{"compound": "substrate-free Hf0.5Zr0.5O2 film 8 cation layers thick, cut parallel to the (011) plane of the monoclinic P21/c crystal", "system": "Hf and Zr in alternate planes, at +3% biaxial strain, bare", "method": "r2SCAN+rVV10", "remark": "not checked against measurements; the k-mesh can miss a band edge", "electron affinity (from the bulk band edge, face with the higher vacuum level) [eV]": 2.04, "electron affinity (from the bulk band edge, face with the lower vacuum level) [eV]": 1.96}